Computed values

r2SCAN gives Bi$_{2}$Pt$_{7}$PdAs$_{2}$ in I4/mmm a colour CIELAB (L*) of 83, a colour CIELAB (a*) of 0.00, a colour CIELAB (b*) of 4 and a colour CIELAB (C*) of 4.

r2SCAN+rVV10 gives BiHgAs in Cmcm a colour CIELAB (L*) of 92, a colour CIELAB (a*) of 0.00, a colour CIELAB (b*) of 2 and a colour CIELAB (C*) of 2.